InCl (space group Cmcm), (100) surface, 8.6 Å film by r2SCAN -> ionization potential 5.3 eV
iron chromium sulfide (FeCr2S4) (space group No. 141), point defect Co_Cr, 1 of 8 replaced by r2SCAN -> density of states within about 0.4 eV of the Fermi level 0.340 states/eV per atom, spin polarisation near the Fermi level 93.98 %, net spin moment of the cell 5.002 μB, largest spin moment on one atom 3.089 μB
Y2SiGeO7 (space group No. 8) by PBEsol -> mean electronic relative permittivity 3.390, long-wavelength refractive index (mean over directions) 1.841
V (space group Im-3m), (110) surface, 8.4 Å film by EAM (force field) -> surface energy 2.1 J/m2 [lab value: V (bcc, Im-3m): mean surface energy 2.5 J/m²]
hexagonal tungsten disilicide (space group No. 180) by HSEsol -> calculated smallest direct gap 1.197 eV
(10-10)-oriented LiCu2Sn surface (space group No. 194), slab thickness = 10.9 Å by LDA -> surface energy 1.7 J/m2
Ta2O5 (space group Pmmn), (010) surface, 13.1 Å film by PBEsol -> ionization potential 5.6 eV
(100)-oriented Cs2PdI6 surface (space group No. 139), slab thickness = 18.5 Å by PET-MAD-S 1.6 (machine-learned potential) -> surface energy 0.1 J/m2
Na6LiAgS4 (space group No. 2), neutral point defect V_S (next to 1 Li), 24-atom supercell by HSE06@PBE -> calculated widest gap near the Fermi level 1.882 eV, calculated gap between filled and empty levels 0.963 eV
(010)-oriented GeSiO4 surface (space group No. 65), slab thickness = 9.2 Å by PBE+D3 -> electron affinity 5.5 eV
anatase HfO2 (space group I41/amd), neutral Hf vacancy, 30-atom cell, O-rich by MACE-MPA-0 (machine-learned potential) -> formation energy 5.2 eV
lithium magnesium nitride (LiMgN) (space group No. 62), (001)-oriented surface, slab thickness = 5.0 Å by MACE-MPA-0+D3(BJ) (machine-learned potential) -> surface energy 2.2 J/m2
(010)-oriented Ga3As2Sb surface (space group No. 9), slab thickness = 7.1 Å by PBEsol -> ionization potential 4.8 eV
chromium niobate (CrNbO4) (space group No. 119), (100)-oriented surface, slab thickness = 7.7 Å by r2SCAN -> ionization potential 5.6 eV
SiGe7 (space group No. 25), neutral point defect V_Ge (site 2 of 5), in the silicon-rich limit, using a cell of 32 atoms by rVV10 (remark: doubtful: it includes the strain energy of another functional's geometry) -> formation energy 2.1 eV
Ga3Al2As5 (space group Cm), Si substituting for Ga (site 2 of 2), 1 in 9 by PBE -> lattice constant a 7.042 Å, lattice constant b 20.36 Å, lattice constant c 4.088 Å, mean distance from the doped site to its 4 nearest neighbours 2.441 Å, change in volume per atom 0.525 %
(11-20)-oriented Cd2SeTe surface (space group No. 156), slab thickness = 6.7 Å by PBEsol -> electron affinity 3.9 eV
YNbO4 (space group P2/c), (001) surface, 10.5 Å film by r2SCAN -> surface energy 1.1 J/m2
(100)-oriented LiBeAs surface (space group No. 129), slab thickness = 5.6 Å by SCAN -> ionization potential 4.4 eV
tetragonal lead monoxide by LDA -> calculated band gap 1.2 eV [lab value: band gap 1.92 eV (α-PbO litharge, tetragonal)]
titanium monosilicide (TiSi) (space group No. 65), (100)-oriented surface, slab thickness = 10.9 Å by PBEsol -> density of states within about 0.2 eV of the Fermi level 0.642 states/eV per atom
Au2PbP2 (space group No. 63), neutral point defect V_P, 30-atom supercell, elemental reference states by PBEsol -> formation energy 2.2 eV
WMoN2 (space group No. 156) by LDA -> volume 11 Å³/atom
HgZnSeTe (space group No. 156) by PET-OMAD-S (machine-learned potential) (remark: without LO-TO splitting) -> highest zone-center phonon 176 cm-1
(010)-oriented Al2GaAs3 surface (space group No. 44), slab thickness = 12.2 Å by r2SCAN -> electron affinity 4.1 eV
PdAuSn2, film, in (10-10) orientation,, thickness ≈ 15 Å, Bi substituted for the outermost Sn by PBE -> calculated band gap 0.0 eV
K2FCl (space group No. 28) by PBE (remark: doubtful) -> hole mass (harmonic mean over directions) 5.638 m_e
SrHg (space group Pm-3m), (110) surface, 11.4 Å film by PBEsol -> density of states within about 0.2 eV of the Fermi level 0.847 states/eV per atom
Nb2CN (space group No. 25), neutral point defect V_N, 32-atom supercell, elemental reference states by AM05 (remark: doubtful: it includes the strain energy of another functional's geometry) -> formation energy 3.9 eV
Ga3AlP4 (space group No. 25), neutral point defect Al_Ga (site 2 of 2), 32-atom supercell, elemental reference states by LDA (remark: doubtful: it includes the strain energy of another functional's geometry) -> formation energy -0.4 eV
Ge4TeSe3, sheet by HSE06@PBE -> electron affinity 3.2 eV
δ-Pd2Al3 (space group P-3m1), neutral Al-on-Pd antisite, 30-atom cell, Al-rich by PET-MAD-S 1.6 (machine-learned potential) -> formation energy 0.1 eV